First-principles data

Compound & System & Theory & Remark & ΔΔE_ads vs. clean surface (positive = weaker binding) [eV] \\
\hline
HBr on Br-precovered Mo(321) (6.3 Br/nm²) & 1.11 nm² cell & RPBE//rev-vdW-DF2 & the same calculation in rev-vdW-DF2 missed its lab check on clean surfaces; it binds differently on the clean surface & 0.26 \\
Cu(dmap)2 adsorbed on Al-terminated θ-CuAl2(001) precovered with 1.6 dmap per nm² & 1.83 nm² cell, dmap: 1-dimethylamino-2-propoxide & r2SCAN+rVV10//rev-vdW-DF2 & the same calculation in rev-vdW-DF2 missed its lab check on clean surfaces; the layer rearranges into a higher form than its reference, and a lower one may exist; a bond is so stretched that an adsorbate may be little more than its pieces; the clean surface was searched harder than the layer; it binds differently on the clean surface & 1.88 \\
Co(NO)_ad on the CoAl(110) facet terminated by both Al and Co and already bearing O adatoms at an areal density of 11.0 nm⁻² & 0.91 nm² cell & optB88-vdW//rev-vdW-DF2 & the same calculation in rev-vdW-DF2 missed its lab check on clean surfaces; it binds differently on the clean surface & 0.12 \\
I adatom on the mixed Co/Si-terminated CoSi(100) surface with 1.9 Cp per nm² preadsorbed & 1.56 nm² cell & r2SCAN+rVV10//rev-vdW-DF2 & the same calculation in rev-vdW-DF2 missed its lab check on clean surfaces; the slab's lower magnetic state isn't used; the clean surface's cell may differ in width & -0.08 \\
(CH3)2NNH2 adsorbed on NH-precovered Ir(111) with 7.8 NH per nm² & 1.03 nm² cell & r2SCAN+rVV10//rev-vdW-DF2 & the same calculation in rev-vdW-DF2 missed its lab check on clean surfaces; the layer has a lower arrangement that the search missed; it binds differently on the clean surface & 1.33 \\
Rh(MeCp)(chd) adsorbed on Rh(211) precovered with 1.7 (MeCp) per nm² & 1.78 nm² cell, chd: 1,3-cyclohexadiene & RPBE//rev-vdW-DF2 & the same calculation in rev-vdW-DF2 missed its lab check on clean surfaces; an adsorbed state may be short-lived; an adsorbate's ring lies on the surface, and has nearly left its metal; the layer has a lower arrangement that the search missed & 0.50 \\
SiH3 on the Si-terminated (112) surface of tetragonal WSi2 bearing 4.8 CH3 species per nm² & 1.24 nm² cell & optB88-vdW//rev-vdW-DF2 & the same calculation in rev-vdW-DF2 missed its lab check on clean surfaces; an adsorbed state may be short-lived & 0.79 \\
CH3CH2I on Me-amd-precovered Ru(0001) (3.1 Me-amd/nm²) & 1.59 nm² cell, Me-amd: N,N'-dimethylacetamidinate & optB88-vdW//rev-vdW-DF2 & the same calculation in rev-vdW-DF2 missed its lab check on clean surfaces; the clean surface's cell may differ in width & 0.77 \\
Al(dmap)(CH3)2 adsorbed on Al/Ni-terminated NiAl(110) precovered with 2.4 dmap per nm² & 1.64 nm² cell, dmap: 1-dimethylamino-2-propoxide & RPBE//rev-vdW-DF2 & the same calculation in rev-vdW-DF2 missed its lab check on clean surfaces; the layer has a lower arrangement that the search missed; it binds differently on the clean surface & 0.06 \\
MoO2Br2 on Si-terminated tetragonal MoSi2(112) in the presence of preadsorbed hydrogen (7.3 × 10¹⁴ atoms/cm²) & 1.24 nm² cell & RPBE//rev-vdW-DF2 & the same calculation in rev-vdW-DF2 missed its lab check on clean surfaces; the surface itself rearranges; the layer rearranges into a higher form than its reference, and a lower one may exist; an adsorbed state may be short-lived & 0.56 \\
Co(tmeda)Cl2 adsorbed on Si-terminated CoSi2(111) precovered with 5.4 CH3 per nm² & 1.49 nm² cell, tmeda: tetramethylethylenediamine & RPBE//rev-vdW-DF2 & the same calculation in rev-vdW-DF2 missed its lab check on clean surfaces; the surface itself rearranges; an adsorbed state may be short-lived; the clean surface was searched harder than the layer & 0.39 \\
SiH3SiH2SiH2 adsorbed on Ru/Si-terminated CsCl-type RuSi(110) precovered with 6.2 CO per nm² & 0.97 nm² cell & rev-vdW-DF2 & this method missed its lab check on clean surfaces; an adsorbate has partly split & 2.10 \\
IrF6 adsorbed on silicon-terminated IrSi(011) (lattice axes b < a < c) with a precoverage of 5.1 F per nm² & 1.57 nm² cell & RPBE//rev-vdW-DF2 & the same calculation in rev-vdW-DF2 missed its lab check on clean surfaces; an adsorbed state may be short-lived; it may split as it lands & 3.30 \\
Al(C2H5)3 adsorbed on Al-terminated γ-TiAl(110) precovered with 8.8 CH3 per nm² & 1.37 nm² cell & optB88-vdW//rev-vdW-DF2 & the same calculation in rev-vdW-DF2 missed its lab check on clean surfaces; the surface itself rearranges; an adsorbed state may be short-lived; it may split as it lands; the layer has a lower arrangement that the search missed; the search may have missed a lower arrangement of the layer; may include a further rebuilding of the surface; the layer is metastable; it binds differently on the clean surface & 0.30 \\
Al(CH3)2 adsorbed on Al-terminated RuAl(100) precovered with 16.7 O per nm² & 1.07 nm² cell & optB88-vdW//rev-vdW-DF2 & the same calculation in rev-vdW-DF2 missed its lab check on clean surfaces; the surface itself rearranges; the layer rearranges into a lower form than its reference; an adsorbed state may be short-lived; it binds differently on the clean surface & -2.73 \\
Ni(dmap)2 adsorbed on Ni/Si-terminated NiSi(111) precovered with 2.6 N(CH3)2 per nm² & 1.54 nm² cell, dmap: 1-dimethylamino-2-propoxide & r2SCAN+rVV10//rev-vdW-DF2 & the same calculation in rev-vdW-DF2 missed its lab check on clean surfaces; the layer rearranges into a higher form than its reference, and a lower one may exist; an adsorbed state may be short-lived & 2.23 \\
SiH3N(CH3)2 adsorbed on Si-terminated C54-TiSi2(111) precovered with 3.9 (Cp) per nm² & 1.82 nm² cell & r2SCAN+rVV10//rev-vdW-DF2 & the same calculation in rev-vdW-DF2 missed its lab check on clean surfaces; it may split as it lands; an adsorbed state may be short-lived; the layer has a lower arrangement that the search missed; the clean surface's cell may differ in width; it binds differently on the clean surface & 0.67 \\
TaI5 adsorbed on Si-terminated TaSi2(10-12) precovered with 6.5 I per nm² & 1.53 nm² cell & optB88-vdW//rev-vdW-DF2 & the same calculation in rev-vdW-DF2 missed its lab check on clean surfaces; the surface itself rearranges; an adsorbed state may be short-lived; it may split as it lands; the search may have missed a lower arrangement of the layer; the clean surface was searched harder than the layer; it binds differently on the clean surface & 1.67 \\
AlCl3* on acac-precovered Al3Sc(111) (mixed Al–Sc termination, 2.5 acac ligands/nm²) & 2.03 nm² cell, acac: acetylacetonate & rev-vdW-DF2 & this method missed its lab check on clean surfaces; the layer rearranges into a higher form than its reference, and a lower one may exist; the clean surface's cell may differ in width & -0.11 \\
SiH3Cl adsorbate on delta-Ni2Si(100) indexed with b < a < c, Ni termination, precovered with CH2CHCH2 at 2.9 nm⁻² & 1.05 nm² cell & r2SCAN+rVV10//rev-vdW-DF2 & the same calculation in rev-vdW-DF2 missed its lab check on clean surfaces; the layer rearranges into a higher form than its reference, and a lower one may exist; it may split as it lands & 0.95 \\